We ran DFT-PBEsol on Au1 Ca2 I1 O2 (R$\bar{3}$m) ((10$\bar{1}$0)-plane biaxial strain: +1.5%, cell clamped out of plane) and found that its strong-absorption onset (α = 10 μm⁻¹) is 3.147 eV, its spectral reflectance at 589 nm is 17.67 %, its refractive index at a wavelength of 589 nm is 2.451, its optical extinction coefficient at a wavelength of 589 nm is 0.000, its refractive index at a wavelength of 193 nm is 2.233 and its optical extinction coefficient at a wavelength of 193 nm is 1.580. We ran DFT (r2SCAN) on Ba6 Ni5 S15 (R32) and found that its heat of formation is -1.22 eV per atom. When Ge1 Na2 O4 Pb1 (I222) is calculated with DFT-PBEsol, the heat of formation is -1.60 eV per atom. When Ca3 Hf4 Sb8 Sr1 (R$\bar{3}$m) is calculated with DFT (r2SCAN), the electronic DOS in a window of about ±0.4 eV centered on the Fermi energy is 0.191 states/eV per atom. When Ca5 Ni2 S12 Sr3 (R32) (ε$_{biax}$ = -0.8% in the (11$\bar{2}$0) plane) is calculated with DFT-PBEsol, the calculated E$_{g}$ (direct) is 0.283 eV. When RbKCu2C4 (P-4m2) (at 2 GPa) is calculated with hybrid DFT (HSE06) (remark: doubtful), the direction-averaged hole mass m$_{h}$ (harmonic mean) is 1.225 m₀. When SrPd4O8 (R-3m) (-1.5% biaxial strain in the (0001) plane) is calculated with DFT (r2SCAN), the ε$_{⊥}$ (normal to the (0001) plane) is 1.588 %. We ran WC on Fe4 Sn1 Ti3 (P4/mmm) (constrained to the Ti$_{3}$Fe$_{4}$Ga lattice) and found that its electronic DOS in a window of about ±0.2 eV centered on the Fermi energy is 0.377 states/eV per atom.